Calculated properties

| compound | space group | system | experimental value | theory | remark | refractive index | Δn |
|---|---|---|---|---|---|---|---|
| wurtzite cadmium(II) selenide | P6₃mc, No. 186 | - | refractive index 2.45, size of the birefringence 0.019 (wurtzite, single crystal) | r²SCAN+D3 | of the electrons alone, at long wavelengths | 2.52 | 0.0166 |
| β-gallia | - | on the r2SCAN structure | refractive index 1.95 (β, at 800 nm, approximate, anisotropy very small) | r²SCAN with independent particles and G0W0's gap, at long wavelengths | - | 1.82 | 0.0240 |
| trigonal Nb₄Sr₅O₁₅ | P3̄c1, No. 165 | - | - | r²SCANh | of the electrons alone, at long wavelengths | 2.07 | 0.129 |
| rock-salt PbTe | Fm-3m | on the r2SCAN+rVV10 structure | refractive index 5.48 (at 18520 nm) | r²SCAN+rVV10 with independent particles and HSE06's gap | at long wavelengths | 4.70 | 0.000 |
| BaCuB2O5 | C2 | on the r2SCAN+rVV10 structure | - | HSE06 | on the structure from r²SCAN+rVV10, of the electrons alone, at long wavelengths | 1.72 | 0.179 |
| cubic sodium bromate (NaBrO₃) | P2₁3, No. 198 | - | refractive index 1.6117 (cubic, single crystal, at 672 nm) | PBE0 | of the electrons alone, at long wavelengths | 1.57 | 0.000 |
| chalcostibite copper antimony disulphide | - | on the r2SCAN+rVV10 structure | - | r2SCAN | of the electrons alone, at long wavelengths | 3.51 | 0.180 |
| rock-salt CsF | Fm-3m | on the r2SCAN structure | refractive index 1.48 (emission peak 390 nm) | r²SCAN with independent particles and HSE06's gap, at long wavelengths | - | 1.52 | 0.000 |